Formula, Space group, System, Theory, Remark, Result
a shorted capacitor of wurtzite Al0.67Sc0.33N (0001) on Pt(111) and under Al(111), -, "8 cation planes thick, ordered alloy with zigzag chains of the rarer cation, fcc Pt and fcc Al strained to fit the film, abrupt single-domain model, polarized away from the top interface", PBEsol on r²SCAN+rVV10 geometries, the same calculation in HSE06 missed its lab check; an electrode reconstructed, electron barrier height for polarization directed away from the interface 0.83 eV; E_C − E_F at the interface that the polarisation points towards 1.93 eV; depth of the valence-band maximum below the electrode Fermi level (P away from the interface) 2.14 eV; hole injection barrier at the electrode to which the polarization points 1.05 eV
amorphous Ta₂O₅ with 4.7×10¹⁴ OH/cm², -, "reaction C4H12NSi* + H2O → C4H13NOSi + H* at a full inhibitor layer of bis(dimethylamino)dimethylsilane (bound by SiMe2(NMe2)2 + H* → SiC4H12N* + C2H7N; 3.1 per nm²), at a gas pressure of 10 Pa, in a 1.27 nm² simulation cell", transition-state theory on rev-vdW-DF2//r²SCAN+rVV10, r2SCAN+rVV10 missed its lab check on layers' densities and losses; a higher saddle may lie on the way; one patch of a glass that a learned potential made; the loss may only thin the layer; the slab has a lower form; with estimated vibrations, "log10 of the net rate per site in s⁻¹ at 150 °C, for this reaction in the absence of competing ones -12.1; log10 of the net rate per site in s⁻¹ at 250 °C, for this reaction in the absence of competing ones -9.8; log10 of the net rate per site in s⁻¹ at 350 °C, for this reaction in the absence of competing ones -8.2; log10 of the net rate per site in s⁻¹ at 450 °C, for this reaction in the absence of competing ones -7.1"
tungsten carbide (WC), "P6̄m2, hexagonal", "randomly placed S atoms on C sites, c = 2.9/100 per lattice site, or 6% relative to C sites only, static ions, directional average", r²SCAN + Kubo-Greenwood on PBEsol geometries, "not checked against measurements; over 15% unsure, as the sampled cells differ; the extrapolation to zero broadening is over 20% unsure; the cells have too few levels near the Fermi level for a sure extrapolation", ρ_res 32.1 uOhm cm; specific residual resistivity of the defects ρ_0/c 11 μΩ cm per % of sites
Rh, Fm-3m, "Si migration by the vacancy mechanism, path: the lowest for long-range travel, on Rh's site, paired with a vacancy of Rh", PBEsol, this method missed its lab check, "lowest eigenvalue of the saddle-point elastic dipole tensor relative to the orientation-averaged ground state (positive for lattice expansion) -0.5 eV; second-largest eigenvalue of the migration dipole tensor P_sad − ⟨P_gs⟩, ground state averaged over its orientations, positive sign for dilation 2.5 eV; largest principal value of the saddle-point elastic dipole tensor relative to the orientationally averaged ground-state dipole tensor (positive for lattice expansion) 11.1 eV"
wurtzite GaN, -, "Mn substitutional on Ga, zero charge, 4 unpaired e⁻, directional avg.", PBEsol (partly with r²SCAN force constants) + T-matrix and Boltzmann transport, "the same calculation in r2SCAN missed its lab check; leaves out scattering by the defect's spin or reorientation; from a small supercell, whose images affect the defect strongly; sensitive to a small gap between the defect's levels", "lattice heat conductivity for 1 × 10¹⁷ defects per cubic centimetre at 300 K 224 W/(m·K); κ_L at 300 K with 1 × 10¹⁸ defects/cm³ 222 W/(m·K); k_L (300 K, defect conc. 1e19 cm⁻³) 207 W/(m·K); κ_latt(300 K) at a defect concentration of 1×10²⁰ cm⁻³ 133 W/(m·K); phononic thermal conductivity at 300 K with 1 × 10²¹ defects per cubic centimetre 46.3 W/(m·K)"
T2-V₅SiB₂, -, geometry optimized at the r²SCAN level, PBEsol, -, average Fermi velocity 2.93 ×10⁵ m/s
product complex of the gas-phase reaction Si(CH3)3(N(CH3)2) + B(OH)(OSiH3)2 → Si(CH3)3(OB(OSiH3)2) + HN(CH3)2, -, singlet; second reactant: a molecular model of boron's hydroxyl; surface modeled: silica, ωB97X-D3(BJ), -, S − S(separated reactants) at 298 K and 1 bar -210.3 J/(mol K); bond length d_N–B of the additional bond between the two reacting species 1.68 Å; Mayer bond order (MBO) of the additional N–B bond linking the reactants 0.73; net charge of the first reactant fragment from Hirshfeld population analysis 0.42 e
amorphous gallium zinc oxide (1:5 Ga:Zn) with one O replaced by N, -, "parent site O, CN = 4: Ga 1.82 Å, Zn 1.94 Å, Zn 2.07 Å, Zn 2.11 Å, Fermi level: CBM, references: ½N₂, ½O₂", HSE06 (relaxed in HSE06), "a learned potential made the glass; not checked against measurements, and a related check on crystals missed; one site in one model", E_f (q = 0) 4.80 eV
"bare, unpassivated (1̄11) surface of the monoclinic polymorph of HfO₂", -, "surface O atom (bonded to 2 Hf, and to C of the adsorbate; level with the adsorbate-free surface's top heavy atom) beside intact adsorbed acetic acid, surface coverage 0.76 nm⁻²", r²SCAN+rVV10, "at best metastable, as a reacted form is lower", distance from O to its nearest bonded Hf neighbour 2.10 Å; length of the longest oxygen–hafnium bond 2.21 Å; length of the O-C bond to the adsorbed species 1.40 Å
β-Si₃N₄, "P6₃/m, hexagonal", "Hf substitutional on Si, charge -1, spin 1/2, about Cs symmetry, nucleus: Si with 4 N at 1.72 to 1.74 Å, 4.6 Å from the atom with the most spin", DD-PBE0 on HSE06 geometries, the isotropic part lacks core polarization, ²⁹Si a_iso -65.4 MHz; A_dip(²⁹Si) (A∥ = A_iso + 2A_dip) -3.76 MHz
gas-phase reaction HfCl3(OSiH3) → HfCl3 + OSiH3, -, -, CCSD(T)//PBE0-D3(BJ), not checked against measurements, bond dissociation enthalpy (BDE) at 298 K 595.0 kJ mol⁻¹
a-InGaZnO₄, -, "O atom (bonded to 1 Ga and 2 Zn; 3.29 Å from the defect) at interstitial H (charge -1; as a hydroxyl; nearest metals Zn at 2.4 Å, Zn at 2.4 Å, Zn at 2.4 Å, Zn at 2.9 Å and Zn at 3.0 Å)", r²SCAN, "not checked against measurements; a learned potential made the glass; metals trap two of the electrons, and in HSE06 such forms are almost never as stable as charge +1; includes a lasting rearrangement of the glass; without the cell's charged background, about 0.2 eV higher per unit of positive charge; with the core hole its sign may differ", "ΔE_B(O 1s, initial state) with respect to the pristine-film O average -0.38 eV; defect-induced initial-state shift in the O 1s binding energy of the same atom -0.05 eV"